With DFT (r2SCAN), we obtain for an extra Ca atom in amorphous SiOₓ with x = 1.5 (charge q = +1, average of all cells) (remark: the glass is a bond-switching model) a net spin moment (at the start of migration) of 1 μB, a distance from Ca to its nearest atom (at the start of migration) of 2.37 Å and a strain energy of the glass (at the start of migration) of 1.09 eV.

With G0W0@r2SCAN + r2SCAN relaxation energies, we obtain for Ba on Zr's site in monoclinic ZrO2 (P21/c) (remark: a charge may not be stable; the carriers may be the host's own; the host's gap may be too narrow; the carriers probably lie mostly on the host's atoms; not converged with the cell's size; not checked against measurements) a transition level above valence band (+2/+1) of 0.59 eV.

Calculations on As substituting for Ge at an extrinsic stacking fault (ESF) on (111) in germanium (Fd-3m) (q = 0, incl. its charge carrier as under heavy doping, this site minus the bulk site) with PBEsol on rescaled r2SCAN geometries (VASP) (remark: not checked against measurements) yield a site energy (1.2 Å from the fault's middle, in cubic stacking) of 0.008 eV, a site energy (2.0 Å from the fault's middle, in hexagonal stacking) of -0.023 eV and a site energy (4.5 Å from the fault's middle, in hexagonal stacking) of -0.033 eV.

With hybrid DFT (HSE06), we obtain for substitutional Ti on the Hf site in monoclinic hafnium oxide (P2_1/c) (charge -2, spin 1, about C1 symmetry, nucleus: Hf with 7 O at 1.97 to 2.29 Å, 3.92 Å from the atom with the most spin) (remark: hardly checked against measurements for such a metal; the isotropic part lacks core polarization) an isotropic ¹⁷⁷Hf hyperfine coupling a of 2.12 MHz and an axial ¹⁷⁷Hf hyperfine coupling b (A∥ = a + 2b) of -0.14 MHz.

With r2SCAN+rVV10 on rescaled rev-vdW-DF2 geometries, we obtain for Hf in place of one Co atom 4.0 Å below the ferromagnetic Co(0001) surface (remark: the same calculation in rev-vdW-DF2 missed its lab check on pure metals) a substitution energy (Hf taken from solid Hf, Co returned to ferromagnetic solid Co) of 0.39 eV.

With r2SCAN + a Boltzmann size-effect model, we obtain for L12 TiRh3 (single-crystalline, (001) top surface, in-plane current with I ⟂ [100], specularity parameter p = 0 at all surfaces) (remark: not checked against measurements; its bulk resistivity comes from a calculation that missed its lab check) a thin-film resistivity at 295 K (5 nm thick) of 19.0 μΩ cm, a thin-film resistivity at 295 K (10 nm thick) of 15.5 μΩ cm and a thin-film resistivity at 295 K (20 nm thick) of 13.7 μΩ cm.

Calculations on an O atom (in C9H17HfN2O3; bonded to O and C; accepting an H bond from O) of the adsorbed product of the step O-Hf(C5H5)(NMe2)2* + O3 → O-Hf(NMe2)2(C5H5O3)* (earlier: HfCp(NMe2)3 binds at O-H and loses NMe2 as HNMe2) on α-cristobalite SiO2(101) surface with 4.9 single silanol groups per nm² (surface concentration Γ = 0.61 nm⁻²) with r2SCAN ΔSCF on r2SCAN+rVV10 geometries (remark: not checked against measurements; the product may have lower forms) yield an initial-state part of the O 1s shift (relative to O bonded to O in gaseous O3) of -0.72 eV.

Calculations on (Mg, Zr)-codoped wurtzite AlN (25% and 25% of cation sites, respectively) with consecutive basal planes filled in turn by the dopants (Al24Mg12Zr12N48 supercell, zero stress) with hybrid DFT (HSE06) (remark: the same calculation in r2SCAN+rVV10 missed its lab check) yield an optical permittivity perpendicular to c of 5.04 and an optical permittivity along c of 5.02.

With RPBE//rev-vdW-DF2, we obtain for the surface reaction Rh(CH2CHCH2)3(ads) + O(ads) → Rh(CH2CHCH2)2(ads) + CH2CH(CH2)O(ads) on Rh(211) (remark: a much lower path may exist; only an estimate, as no saddle converged) an activation barrier from the separately adsorbed reactants of 1.31 eV.

With scalar-relativistic MP2, we obtain for a pair of neutral K and Au atoms in vacuum (state: lowest found, energy reference: free atoms) (remark: not checked against measurements; less sure, as one determinant describes the pair poorly) an interaction energy (0.5 Å apart) of 2058.9 eV.

With DFT (r2SCAN), we obtain for fluorine incorporated in place of oxygen in an amorphous Ga-Zn-O network (Ga-to-Zn ratio of 5 to 1) (at an O site with original Ga–O bond lengths of 1.83, 1.84 and 1.92 Å) (remark: a learned potential made the glass; not checked against measurements; one site in one model) a reaction energy of filling the O vacancy (negative if favourable) (from ½F2, charge 0 when empty and +1 when filled, Fermi level at the conduction band minimum) of -2.94 eV and a reaction energy of filling the O vacancy (negative if favourable) (from ½F2, charge +2 when empty and +1 when filled, Fermi level at the conduction band minimum) of -4.94 eV.

With ωB97M-V/C-PCM//B3LYP-D4, we obtain for Si-N bond scission by aqueous H3PO4 in Si(NH2)3-NHSiH3 (a model cluster for Si3N4) (3 additional explicit water molecules, 1 M etchant, associative mechanism) (remark: this method missed its lab check; the change with temperature is unreliable; probably overstates the barrier, as another protonated group would leave first; ωB97M-V's Si-N barriers are far below those from measured etch rates) a log10 of the Eyring rate per bond in s⁻¹ (80 °C, 1 mol/L of etchant) of 1.5 and a log10 of the Eyring rate per bond in s⁻¹ (160 °C, 1 mol/L of etchant) of 3.5.

Calculations on wurtzite ZnO alloyed with Mg at 16.7% of the cation sites ((0001) film, ε_xx = ε_yy = -3%, single SQS cell (Zn40Mg8O48)) with DFT-PBEsol (remark: not checked against measurements) yield a static permittivity perpendicular to c (at fixed strain) of 8.50 and a static permittivity along c (at fixed strain) of 9.13.

With DFT (r2SCAN), we obtain for the F–F complex (F_C–F_i) in 4H-silicon carbide (P6_3mc) (4H structure, charge state +2, at the carbon site coordinated by 4 silicon atoms at 1.89 Å) a Bader charge of Si (mean over 4 atoms 2.2 Å from the defect's centre) of 2.80 e, a Bader charge of C (mean over 4 atoms 3.0 Å from the defect's centre) of -2.71 e, a Bader charge of Si (one atom 3.1 Å from the defect's centre) of 2.73 e, a Bader charge of C (one atom 3.1 Å from the defect's centre) of -2.73 e, a Bader charge of C (mean over 7 atoms 3.2 Å from the defect's centre) of -2.73 e and a Bader charge of Si (one atom 3.7 Å from the defect's centre) of 2.73 e.

With DFT (r2SCAN), we obtain for S interstitial migration in β-silicon nitride (P6_3/m) (path: the lowest for long-range travel along one line, charge 0) (remark: not checked against measurements) a migration barrier at a hydrostatic volume change of -1.5% of 0.779 eV, a migration barrier at a hydrostatic volume change of +1.5% of 0.850 eV, a migration barrier at -2% biaxial strain in the (001) plane of 0.754 eV, a migration barrier at +2% biaxial strain in the (001) plane of 0.859 eV, a migration barrier at -1% strain under uniaxial stress along [100] in the most favourable orientation of 0.741 eV and a migration barrier at +1% strain under uniaxial stress along [100] in the most favourable orientation of 0.731 eV.

With LAK on r2SCAN geometries, we obtain for an O atom (bonded to 2 In and 2 Zn; 2.84 Å from the defect) at interstitial H (charge -1; as H on metal; nearest metals In at 1.8 Å, In at 1.9 Å, Zn at 2.8 Å, Zn at 3.0 Å and Zn at 3.3 Å) in InGaZnO4 in a low-density amorphous state at 5.24 g/cm³ (remark: such values missed their lab check; a learned potential made the glass; usually not the lowest form at this charge; includes a lasting rearrangement of the glass) a quadrupole coupling C_Q of ¹⁷O of 2.18 MHz.

With r2SCAN+rVV10, we obtain for a rutile TiO2 supercell (12 formula units) containing 1 oxygen vacancy and 2 Bi substituting for Ti (most stable configuration found, fully relaxed, Pm symmetry, ideal rutile axes, a ≤ b) (remark: not checked against measurements; the rutile cell is partly reconstructed; the rutile cell can't hold a distortion that may lower it; functionals disagree on whether it's polar; its symmetry isn't settled; undoped rutile TiO2 comes out much too soft; includes local shifts around the defects) a mean polar displacement of Ti along a of 0.066 Å, a mean polar displacement of Ti along b of 0.066 Å and a mean polar displacement of Ti along c of 0.043 Å.

With rev-vdW-DF2//r2SCAN+rVV10, we obtain for SiCl4 adsorbed on Si(110), with one H on each top Si atom (1.25 nm² cell) (remark: not checked against measurements) a molecular adsorption energy (negative if bound) of -0.30 eV.

With DFT-PBEsol, we obtain for a rutile TiO2 supercell (8 formula units) containing 1 oxygen vacancy and 2 La substituting for Ti (most stable configuration found, (101)-oriented film pseudomorphic on MoO2, P1 symmetry, axes of the ideal rutile cell) (remark: not checked against measurements; the rutile cell is probably only metastable; the rutile cell is partly reconstructed; for one orientation of the dopants; undoped rutile TiO2 comes out much too soft; includes local shifts around the defects) a mean polar displacement of Ti along a of 0.002 Å, a mean polar displacement of Ti along b of 0.001 Å, a mean polar displacement of Ti along c of 0.060 Å and an ionic polarization from formal charges of 10.0 μC/cm².

Calculations on Al–N bond cleavage in Al(OH)2(H2O)-NHAl(OH)2(H2O) (a cluster model of AlN) by H2PO4⁻ in aqueous solution (1 M etchant, 3 more waters treated explicitly, bond from the metal to the incoming group forms first) with r2SCAN-D4/SMD//B3LYP-D4 (remark: this method missed its lab check; includes the metal's uptake of water; the metal may hold too few waters; forms with a further bridge, which can be much lower, were left out) yield a Gibbs energy of the reactant complex relative to the separated reactants (25 °C) of -32.2 kJ/mol, a Gibbs energy of the first transition state relative to the separated reactants (Al-O forms, 25 °C) of -3.0 kJ/mol, a Gibbs energy of the intermediate relative to the separated reactants (with the bond whole and a new group other than water on the metal, 25 °C) of -48.9 kJ/mol, a Gibbs energy of the second transition state relative to the separated reactants (Al-N breaks, 25 °C) of -6.8 kJ/mol and a Gibbs energy of the product complex relative to the separated reactants (25 °C) of -87.3 kJ/mol.

With a collision-limit estimate on ωB97M(2)//PBE0-D3(BJ), we obtain for the gas-phase reaction InBr → In + Br (remark: not checked against measurements; spin-orbit coupling is treated only roughly) a log10 of an upper bound on the high-pressure rate constant in s⁻¹ (200 °C) of -26.8, a log10 of an upper bound on the high-pressure rate constant in s⁻¹ (300 °C) of -19.7 and a log10 of an upper bound on the high-pressure rate constant in s⁻¹ (400 °C) of -14.6.

Calculations on a vacancy of Al next to a vacancy of As in zinc-blende AlAs (F-43m) (in its lowest form at each charge) with hybrid DFT (HSE06) (remark: it may have changed its form; not checked against measurements) yield a change in formation energy at -2% biaxial strain in the (001) plane in the most favourable orientation (charge -2, Fermi level at the valence band top) of -549 meV and a change in formation energy at -1% strain under uniaxial stress along [110] in the most favourable orientation (charge -2, Fermi level at the valence band top) of -228 meV.

Calculations on one Ir atom on free-standing graphene with a single C vacancy with r2SCAN+rVV10 (remark: not checked against measurements; leaving the opening costs more) yield a barrier to pass through the sheet from where it lands of 3.51 eV.

Calculations on a surface Ti atom (bonded to 5 N, and to C of the adsorbate; 0.1 Å above the adsorbate-free surface's top heavy atom) beside intact adsorbed W(CO)6 on clean TiN(100) surface (surface concentration Γ = 0.86 nm⁻²) with r2SCAN on r2SCAN+rVV10 geometries yield a Bader charge of Ti (ground state) of 1.82 e and a Bader charge of Ti (with the core hole, counting its charge) of 1.45 e.

Calculations on MoCl4 adsorbed on Mo(110) precovered with 10.7 NH per nm² (1.12 nm² cell) with RPBE//rev-vdW-DF2 (remark: the same calculation in rev-vdW-DF2 missed its lab check on clean surfaces; the layer rearranges into a higher form than its reference, and a lower one may exist; an adsorbed state may be short-lived) yield an adsorption energy (negative if bound) of -0.06 eV.

Calculations on polar orthorhombic ZrO2 (space group 29) with cation-site Sc at 6.25% and compensating O vacancies on 1.56% of the O sublattice ((111) film, ε_xx = ε_yy = -1%, single SQS cell (Zr30Sc2O63)) with r2SCAN+rVV10 yield a mean Bader charge of Sc of 2.11 e, a mean Bader charge of Zr of 2.69 e and a mean Bader charge of O of -1.35 e.

Calculations on HfI4 adsorbed on a full inhibitor layer of acetic acid (bound by AcOH → C2H3O2* + ½ H2; 7.6 per nm²), less one molecule per cell, on Ru (0001), bare (in-plane cell area 1.57 nm²) with rev-vdW-DF2//r2SCAN+rVV10 (remark: not checked against measurements) yield a molecular adsorption energy (negative if bound) of -0.40 eV.

Calculations on Au2 Ca1 (Imma) (r2SCAN-optimized geometry with lattice parameters a < b < c) with LAK + Boltzmann transport with a constant mean free path (remark: not checked against measurements) yield a transverse orbital magnetoresistance Δρ/ρ (averaged over three axes, with field times mean free path at 100 T nm) of 2.5 %, a transverse orbital magnetoresistance Δρ/ρ (averaged over three axes, with field times mean free path at 1000 T nm) of 48 %, a longitudinal orbital magnetoresistance Δρ/ρ (averaged over three axes, with field times mean free path at 100 T nm) of 1.3 % and a longitudinal orbital magnetoresistance Δρ/ρ (averaged over three axes, with field times mean free path at 1000 T nm) of 20 %.

Calculations on wurtzite-structure AlN containing 12.5 at.% calcium and 12.5 at.% titanium relative to total cations (zero stress, one Al36Ca6Ti6N48 SQS supercell, coherent switching path through the planar layered-hexagonal structure) with r2SCAN+rVV10 (remark: not checked against measurements) yield a switching barrier of 166.5 meV per formula unit, an energy of the reversed state relative to the start, with the dopants left in place of -4.8 meV per formula unit and a spontaneous polarization (half the charge switched along c) of 122.5 μC/cm².

Calculations on CH2CHCHCO adsorbed on the Ir(211) surface with rev-vdW-DF2 yield a zero-point energy change on adsorption of 0.03 eV, a net Bader charge on the adsorbate of -0.23 e, a work function change on adsorption (one adsorbate per 1.09 nm²) of -0.15 eV and a highest harmonic wavenumber of the adsorbate of 3039 cm-1.

Calculations on H_i at the (10-10) IDB* in zinc oxide (P6_3mc) (charge state +1) with DFT (r2SCAN) yield a Bader charge of H (on the lowest site in the fault) of 0.55 e, a distance from H to its nearest atom (on the lowest site in the fault) of 0.969 Å, a Bader charge of H (far from the fault) of 0.53 e and a distance from H to its nearest atom (far from the fault) of 0.965 Å.

Calculations on TiO2 anatase (film orientation: (101), biaxial strain: +0.5%, space group: C2/m, axes: ideal anatase cell) with DFT-PBEsol (remark: the same calculation in PBEsol on the r2SCAN+rVV10 structure missed its lab check) yield an optical permittivity along a of 6.91, an optical permittivity along b of 6.81 and an optical permittivity along c of 6.29.